Calculated properties

formula	symmetry	system	functional	remark	result
As2 F2 O1 Sr2 Ti2	I4/mmm, No. 139	-	BLYP	-	density of states N(E) averaged over approximately E_F ± 0.2 eV 0.454 states/eV per atom
ZrCr3N4 (zirconium chromium nitride)	R-3m, No. 166	-	PBE	doubtful	total magnetic moment per atom 0.97 Bohr magnetons per atom
B1 chromium nitride	-	-	LDA	not the ground state; doubtful	spin polarisation of the electronic states near the Fermi level 13.32 %
intermetallic Fe4Co	Fmmm, No. 69	biaxially strained by +1% in the (001) plane	EAM (force field)	-	average volume per atom 11.7 Å3/atom